First-principles data

According to r2SCAN+rVV10, polar orthorhombic (Pca21) Hf0.5Zr0.5O2 with Ge on 6.25% of the cation sites (clamped to the polar phase's (001) plane at +3% biaxial strain, in its own lowest orientation, one quasi-random Hf15Zr15Ge2O64 cell) (remark: not checked against measurements; the best-oriented polar phase is strongly distorted) has an energy relative to the monoclinic film of 56.6 meV per formula unit.
At the r2SCAN level, Si:Hf0.5Zr0.5O2 in the antipolar Pbca phase, 6.25 cation% Si (clamped to the polar phase's (001) plane at +1% biaxial strain, in its own lowest orientation, one quasi-random Hf15Zr15Si2O64 cell) (remark: not checked against measurements) shows an energy relative to the monoclinic film of 102.9 meV per formula unit.
According to r2SCAN, polar Pca2₁ ZrO2 containing Al on 6.25% of cation sites together with compensating O-site vacancies on 1.56% of O sites (clamped to the polar phase's (001) plane at +3% biaxial strain, in its own lowest orientation, one quasi-random Zr30Al2O63 cell) (remark: not checked against measurements) has an energy relative to the monoclinic film of 76.5 meV per formula unit.
At the r2SCAN+rVV10 level, polar orthorhombic (Pca21) ZrO2 with Si on 6.25% of the cation sites (clamped to the polar phase's (001) plane at +3% biaxial strain, in its own lowest orientation, one quasi-random Zr30Si2O64 cell) (remark: not checked against measurements; the best-oriented polar phase is strongly distorted) shows an energy relative to the monoclinic film of 55.8 meV per formula unit.
According to r2SCAN, polar Pca2₁ HfO2 containing Al on 6.25% of cation sites together with compensating O-site vacancies on 1.56% of O sites (clamped to the polar phase's (001) plane at +3% biaxial strain, in its own lowest orientation, one quasi-random Hf30Al2O63 cell) (remark: not checked against measurements) has an energy relative to the monoclinic film of 86.4 meV per formula unit.
According to HSE06 on r2SCAN+rVV10 geometries, HfO2 (Pbcn, SG 60) with silicon at 6.25% of cation sites (clamped to the polar phase's (111) plane at +3% biaxial strain, in its own lowest orientation, one quasi-random Hf30Si2O64 cell) (remark: not checked against measurements) has an energy relative to the monoclinic film of -13.7 meV per formula unit.
At the HSE06 on r2SCAN+rVV10 geometries level, antipolar orthorhombic (Pbca) Hf0.5Zr0.5O2 with Al on 6.25% of the cation sites and compensating vacancies on 1.56% of the O sites (clamped to the polar phase's (111) plane at +3% biaxial strain, in its own lowest orientation, one quasi-random Hf15Zr15Al2O63 cell) (remark: not checked against measurements) shows an energy relative to the monoclinic film of 50.7 meV per formula unit.
At the r2SCAN level, polar orthorhombic ZrO2 with Ge substituting for 6.25% of the cations (clamped to the polar phase's (001) plane at +3% biaxial strain, in its own lowest orientation, one quasi-random Zr30Ge2O64 cell) (remark: not checked against measurements) shows an energy relative to the monoclinic film of 63.4 meV per formula unit.
At the PBEsol level, orthorhombic antipolar ZrO2 (space group No. 61, Pbca) containing yttrium on 6.25% of its cation sites and charge-balancing oxygen vacancies on 1.56% of its O sites (clamped to the polar phase's (111) plane at +3% biaxial strain, in its own lowest orientation, one quasi-random Zr30Y2O63 cell) (remark: not checked against measurements) shows an energy relative to the monoclinic film of 44.3 meV per formula unit.
At the r2SCAN+rVV10 level, antipolar orthorhombic (Pbca) Hf0.5Zr0.5O2 with Ga on 6.25% of the cation sites and compensating vacancies on 1.56% of the O sites (clamped to the polar phase's (001) plane at +3% biaxial strain, in its own lowest orientation, one quasi-random Hf15Zr15Ga2O63 cell) (remark: not checked against measurements) shows an energy relative to the monoclinic film of 85.5 meV per formula unit.